| formula | system | theory | remark | In 1s XPS binding energy shift (initial-state approximation) referenced to the mean of all In sites in the defect-free film [eV] | initial-state In 1s core-level binding energy shift relative to the same atom in the defect-free structure [eV] |
|---|---|---|---|---|---|
| amorphous InGaZnO4 (cooled at 270 K/ps) | In atom (bonded to 6 O; 3.94 Å from the defect) at an O vacancy (charge +2; the missing O was bonded to 2 Ga and 1 Zn; nearest metals Ga at 2.1 Å, Ga at 2.7 Å, Zn at 2.7 Å, Ga at 3.4 Å and Zn at 3.9 Å) | r²SCAN | not checked against measurements; a learned potential made the glass; without the cell's charged background, about 0.2 eV higher per unit of positive charge; with the core hole its sign may differ | 0.12 | 0.13 |